β-Ga2O3 (C2/m), Ga vacancy paired with a S-for-O substitution (VGa–SO), Ga site: 4-fold O coordination, mean distance 1.84 Å, O site: 3-fold Ga coordination, mean distance 1.91 Å, net moment 1 μB (q = -2) and 0 μB (q = -3) | r²SCAN + one-dimensional multiphonon theory with HSE06 coupling (remark: one charge is never the lowest (negative U); such values missed their lab check badly, and real capture can be far faster) | direct nonradiative multiphonon electron capture cross section at room temperature, initial charge state -2: 3.8e-19 cm²
α-Al2O3, Sc-for-Al substitution (ScAl), overall spin moment 0 μB when the defect charge is 0, 1 μB when it is -1 | HISS + one-dimensional multiphonon theory with HSE06 coupling (remark: the carrier changes its orbital on the way; from an extrapolated curve; such values missed their lab check badly, and real capture can be far faster) | direct nonradiative multiphonon electron capture cross section at room temperature, initial charge state 0: 2.2e-14 cm²
GaP, Rh-for-Ga substitution (RhGa), overall spin moment 3 μB when the defect charge is -1, 2 μB when it is -2 | DD-r²SCAN + one-dimensional multiphonon theory with HSE06 coupling (remark: from an extrapolated curve; such values missed their lab check badly, and real capture can be far faster) | direct nonradiative multiphonon electron capture cross section at room temperature, initial charge state -1: 2.3e-18 cm²
hexagonal La2O3, C-for-O substitution (CO), spin state with total moment 0 μB for defect charge +6 and 1 μB for defect charge +5, metastable form of the defect at charge +5 | DD-r²SCAN + one-dimensional multiphonon theory with HSE06 coupling (remark: it has rearranged away from the named sites; one charge is never the lowest (negative U); an unsure charge correction; one vibration describes it poorly; from an extrapolated curve; other routes probably dominate; such values missed their lab check badly, and real capture can be far faster) | direct nonradiative multiphonon electron capture cross section at room temperature, initial charge state +6: 3e-20 cm²
monoclinic InGaZnO4 (P2/m), Li-for-Zn substitution paired with a F-for-O substitution (LiZn–FO), ordered cation arrangement, O site bonded to 3 In and 1 Zn at 2.12 Å on average, net magnetization 2 μB (q = +2), 1 μB (q = +1) | DD-r²SCAN + one-dimensional multiphonon theory with HSE06 coupling (remark: from an extrapolated curve; such values missed their lab check badly, and real capture can be far faster) | hole capture cross-section σp at room temperature via direct multiphonon emission, defect charge q = +1 before capture: 3.8e-19 cm²
GaAs, As vacancy paired with a N-for-As substitution (VAs–NAs), overall spin moment 0 μB when the defect charge is +1, 1 μB when it is 0 | HISS + one-dimensional multiphonon theory with HSE06 coupling (remark: one charge is never the lowest (negative U); from an extrapolated curve; such values missed their lab check badly, and real capture can be far faster) | direct nonradiative multiphonon electron capture cross section at room temperature, initial charge state +1: 2.4e-13 cm²
beta-Si3N4, N vacancy paired with a Hf-for-Si substitution (VN–HfSi), N site with 3 Si ligands, mean bond length 1.73 Å, net spin moment 0 μB when the charge is +1 and 1 μB when it is 0 | HISS + one-dimensional multiphonon theory with HSE06 coupling (remark: other routes probably dominate; such values missed their lab check badly, and real capture can be far faster) | hole capture cross-section σp at room temperature via direct multiphonon emission, defect charge q = 0 before capture: 4.5e-23 cm²
GaN, S-for-N substitution paired with a F-for-N substitution (SN–FN), overall spin moment 1 μB when the defect charge is +2, 0 μB when it is +1 | DD-r²SCAN + one-dimensional multiphonon theory with HSE06 coupling (remark: one charge is never the lowest (negative U); the pair isn't bound at some charges; such values missed their lab check badly, and real capture can be far faster) | hole capture cross-section σp at room temperature via direct multiphonon emission, defect charge q = +1 before capture: 2.9e-19 cm²
3C-SiC, Mo-for-Si substitution (MoSi), overall spin moment 0 μB when the defect charge is +2, 1 μB when it is +1 | r²SCAN + one-dimensional multiphonon theory with HSE06 coupling (remark: other routes probably dominate; such values missed their lab check badly, and real capture can be far faster) | hole capture cross-section σp at room temperature via direct multiphonon emission, defect charge q = +1 before capture: 7.2e-24 cm²
bixbyite In2O3 (Ia-3), Te-for-O substitution (TeO), overall spin moment 1 μB when the defect charge is +1, 0 μB when it is 0 | r²SCAN + one-dimensional multiphonon theory with HSE06 coupling (remark: one charge is never the lowest (negative U); other routes probably dominate; depends on where the coupling is taken; such values missed their lab check badly, and real capture can be far faster) | direct nonradiative multiphonon electron capture cross section at room temperature, initial charge state +1: 5.4e-17 cm²
ferroelectric orthorhombic HfO2, Sr-for-Hf substitution (SrHf), overall spin moment 1 μB when the defect charge is -1, 0 μB when it is -2 | r²SCAN + one-dimensional multiphonon theory with HSE06 coupling (remark: one charge is never the lowest (negative U); from an extrapolated curve; near or past the s-wave limit, so it only shows fast capture; such values missed their lab check badly, and real capture can be far faster) | hole capture cross-section σp at room temperature via direct multiphonon emission, defect charge q = -2 before capture: 1.4e-14 cm²
zincblende ZnS (F-43m), Ag-for-Zn substitution (AgZn), overall spin moment 1 μB when the defect charge is 0, 0 μB when it is -1 | DD-r²SCAN + one-dimensional multiphonon theory with HSE06 coupling (remark: from an extrapolated curve; other routes probably dominate; such values missed their lab check badly, and real capture can be far faster) | hole capture cross-section σp at room temperature via direct multiphonon emission, defect charge q = -1 before capture: 1.9e-17 cm²
diamond (C), interstitial B atom (B_{i}), spin state with total moment 0 μB for defect charge -1 and 1 μB for defect charge -2, metastable form of the defect at charge -1 | DD-r²SCAN + one-dimensional multiphonon theory with HSE06 coupling (remark: the same atoms are lower as another defect; such values missed their lab check badly, and real capture can be far faster) | direct nonradiative multiphonon electron capture cross section at room temperature, initial charge state -1: 8.3e-19 cm²
rutile SnO2 (P4_2/mnm), Hg-for-Sn substitution (HgSn), overall spin moment 2 μB when the defect charge is 0, 1 μB when it is -1 | HISS + one-dimensional multiphonon theory with HSE06 coupling (remark: other routes probably dominate; such values missed their lab check badly, and real capture can be far faster) | hole capture cross-section σp at room temperature via direct multiphonon emission, defect charge q = -1 before capture: 3.7e-21 cm²
argutite (GeO2), N-for-O substitution (NO), spin state with total moment 1 μB for defect charge +2 and 0 μB for defect charge +1, metastable form of the defect at charge +2 | HSE06 + one-dimensional multiphonon theory (remark: one charge is never the lowest (negative U); other routes probably dominate; such values missed their lab check badly, and real capture can be far faster) | direct nonradiative multiphonon electron capture cross section at room temperature, initial charge state +2: 1.8e-16 cm² | direct nonradiative multiphonon electron capture cross section at T = 150 K, initial charge state +2: 1e-16 cm² | direct nonradiative multiphonon electron capture cross section at T = 450 K, initial charge state +2: 3.4e-16 cm² | electron capture coefficient Cn at room temperature by direct multiphonon capture, initial charge state +2: 4e-09 cm³/s | Ea of the electron capture cross section around 300 K, defect initially in charge state +2: 0.04 eV
HfZrO4 (Pc), Rh-for-Hf substitution (RhHf), spin state with total moment 1 μB for defect charge -2 and 0 μB for defect charge -3, metastable form of the defect at charge -3 | HISS + one-dimensional multiphonon theory with HSE06 coupling (remark: a lower electronic state was found; one vibration describes it poorly; such values missed their lab check badly, and real capture can be far faster) | direct nonradiative multiphonon electron capture cross section at room temperature, initial charge state -2: 2.7e-18 cm²
wurtzite BeO (P63mc), B on Be's site, net spin 0 μB at charge -3 and 1 μB at charge -4, in a metastable form at charge -3 | HISS + one-dimensional multiphonon theory with HSE06 coupling (remark: the same atoms are lower as another defect; an unsure charge correction; the repulsion is overstated; such values missed their lab check badly, and real capture can be far faster) | direct nonradiative multiphonon electron capture cross section at room temperature, initial charge state -3: 1.8e-23 cm²